crystal  space group  case  theory  remark  result
Na$_{4}$H$_{3}$F  Pm-3m  +0.5% uniaxial strain parallel to [110]  PBEsol  -  E$_{strain}$ 0.041 meV atom⁻¹; axial stress under uniaxial loading (tensile positive) 0.261 GPa
beta-quartz silicon dioxide  -  biaxial ε$_{∥}$ = -2%, (0001) plane  PBEsol  -  E$_{strain}$ 5.148 meV atom⁻¹; average in-plane normal stress (+ tensile, − compressive) -2.792 GPa
cubic Laves phase NbCr$_{2}$  -  +3% equibiaxial strain in (001), other strain components zero  SevenNet-l3i5 (machine-learned potential)  -  E$_{strain}$ 35.38 meV atom⁻¹; average in-plane normal stress (+ tensile, − compressive) 12.68 GPa
Ga$_{2}$AlN$_{3}$  Immm  -2% uniaxial strain parallel to [100]  PBEsol  -  E$_{strain}$ 5.183 meV atom⁻¹; axial stress under uniaxial loading (tensile positive) -9.310 GPa
Hf$_{3}$Zr$_{2}$N$_{5}$  Immm  -1.5% uniaxial strain parallel to [010]  PET-OMAD-S (machine-learned potential)  -  E$_{strain}$ 4.572 meV atom⁻¹; axial stress under uniaxial loading (tensile positive) -8.713 GPa
MoSeTe  -  sheet, +2.4% uniaxial strain in its plane, at right angles to a shortest lattice vector  PET-OMAD-S (machine-learned potential)  -  E$_{strain}$ 5.140 meV atom⁻¹; uniaxial stress (tension positive) 2.050 N/m
LaPt2GeSi  Pmm2  +4.5% biaxial strain in the (100) plane, other dimensions held  PET-OMat-S (machine-learned potential)  -  E$_{strain}$ 62.59 meV atom⁻¹; average in-plane normal stress (+ tensile, − compressive) 10.38 GPa
indium orthoniobate (InNbO$_{4}$)  Cmmm  biaxial ε$_{∥}$ = +1.2%, (010) plane  PET-OMat-S (machine-learned potential)  -  E$_{strain}$ 5.604 meV atom⁻¹; average in-plane normal stress (+ tensile, − compressive) 5.645 GPa
Ta$_{2}$VC$_{3}$  Immm  +1.5% equibiaxial strain in (100), other strain components zero  LDA  doubtful  E$_{strain}$ 10.33 meV atom⁻¹
W$_{2}$SSe$_{3}$  P3m1  uniaxial strain ∥ [1-100]: -1.5%, transverse dimensions constant  GFN1-xTB (tight binding)  -  E$_{strain}$ 2.512 meV atom⁻¹; axial stress under uniaxial loading (tensile positive) -2.991 GPa
gamma-indium(II) selenide  -  biaxial ε$_{∥}$ = +1%, (0001) plane  LDA  -  E$_{strain}$ 1.377 meV atom⁻¹; average in-plane normal stress (+ tensile, − compressive) 0.766 GPa
vacancy-ordered double perovskite cesium hexachlorotellurate  -  -0.8% uniaxial strain parallel to [110]  PET-MAD-S 1.6 (machine-learned potential)  -  E$_{strain}$ 0.134 meV atom⁻¹; axial stress under uniaxial loading (tensile positive) -0.153 GPa
LiAgCl2  R-3m  +1.6% uniaxial strain along [1-100], other dimensions held  optB88-vdW  -  E$_{strain}$ 0.743 meV atom⁻¹; axial stress under uniaxial loading (tensile positive) 0.758 GPa
SrCaCd$_{4}$Sb$_{4}$  P-3m1  biaxial ε$_{∥}$ = +1%, (0001) plane  WC  doubtful: it includes the strain energy of another functional's geometry  E$_{strain}$ 1.701 meV atom⁻¹
SnSiO$_{4}$  P2$_{1}$/c  +2.4% equibiaxial strain in (001), other strain components zero  PET-OMAD-S (machine-learned potential)  -  E$_{strain}$ 16.30 meV atom⁻¹; average in-plane normal stress (+ tensile, − compressive) 10.40 GPa
SnGe2Te3  Cm  -1% biaxial strain in the (100) plane  PBE  -  E$_{strain}$ 1.859 meV atom⁻¹; average in-plane normal stress (+ tensile, − compressive) -0.980 GPa
MoSSe  P-6m2  +5.4% shear strain between [1-100] and [11-20]  PBE+D3(BJ)  -  E$_{strain}$ 13.52 meV atom⁻¹; shear stress τ 4.328 GPa
In$_{3}$Ga$_{2}$Al$_{3}$N$_{8}$  P3m1  -1.2% uniaxial strain parallel to [11-20]  SevenNet-0 (machine-learned potential)  -  E$_{strain}$ 1.198 meV atom⁻¹; axial stress under uniaxial loading (tensile positive) -2.497 GPa
BaSiN2  Cmce  +2% uniaxial strain along [010], other dimensions held  PBE  -  E$_{strain}$ 1.998 meV atom⁻¹; axial stress under uniaxial loading (tensile positive) 2.071 GPa
zinc-blende cadmium(II) selenide  F-43m  +0.5% uniaxial strain parallel to [110]  LDA  -  E$_{strain}$ 0.101 meV atom⁻¹; axial stress under uniaxial loading (tensile positive) 0.241 GPa
Zr$_{2}$SnPtSe$_{8}$  -  nanosheet, -0.8% uniaxial strain along the shortest lattice vector  PET-OMat-S (machine-learned potential)  -  E$_{strain}$ 0.383 meV atom⁻¹; uniaxial stress (tension positive) -0.359 N/m
Mg5Cd3S8  P-4  -0.5% uniaxial strain along [100]  PBEsol  -  E$_{strain}$ 0.061 meV atom⁻¹; axial stress under uniaxial loading (tensile positive) -0.137 GPa
VMoN$_{2}$  P-6m2  +1% uniaxial strain parallel to [11-20]  MACE-MPA-0 (machine-learned potential)  -  E$_{strain}$ 1.115 meV atom⁻¹; axial stress under uniaxial loading (tensile positive) 3.800 GPa
HfZr$_{3}$N$_{4}$  P4/mmm  biaxial ε$_{∥}$ = -2.4%, (001) plane  PET-MAD-S 1.6 (machine-learned potential)  -  E$_{strain}$ 25.58 meV atom⁻¹; average in-plane normal stress (+ tensile, − compressive) -15.13 GPa